Calculated properties

MnSO₃·3H₂O [P2₁/c] by r2SCAN+U+rVV10 → B_0 49 GPa
NaCuThS₃ (sodium copper thorium sulfide) [Cmcm] by DFT (r2SCAN) → calculated a_V (lowest direct gap) 0.56 eV, bulk modulus (K) 34.0 GPa
TaPt2Cu [Pmmn] by DFT (r2SCAN) → 44 component of the elastic stiffness tensor in Voigt notation 82.8 GPa, 55 component of the elastic stiffness tensor in Voigt notation 72.1 GPa, 66 component of the elastic stiffness tensor in Voigt notation 69.9 GPa
intermetallic MgTa₂Co₂ [P4/mbm] by DFT (r2SCAN) → ⟨ε_2^inter⟩ (800–2500 nm) 35